Calculated properties

| compound | case | functional | remark | electric quadrupole coupling constant C_Q of the O-17 nucleus [MHz] | quadrupolar asymmetry parameter ηQ |
|---|---|---|---|---|---|
| amorphous InGaZnO4 cooled from the melt at 270 K/ps | O atom (bonded to 1 In and 2 Ga; 2.24 Å from the defect) at an O vacancy (charge 0; the missing O was bonded to 1 In, 2 Ga and 1 Zn; nearest metals In at 1.2 Å, Ga at 1.7 Å, Ga at 2.3 Å, Zn at 2.6 Å and In at 3.6 Å) | r²SCAN | such values missed their lab check; a learned potential made the glass | 5.25 | 0.49 |
| amorphous In-Ga-Zn oxide (In:Ga:Zn = 2:1:1) | O atom (bonded to 2 Ga and 1 Zn; 3.96 Å from the defect) at an O vacancy (charge +2; the missing O was bonded to 4 In; nearest metals In at 2.1 Å, In at 2.2 Å, In at 2.6 Å, In at 2.9 Å and In at 3.5 Å) | r²SCAN | such values missed their lab check; a learned potential made the glass | 3.78 | 0.45 |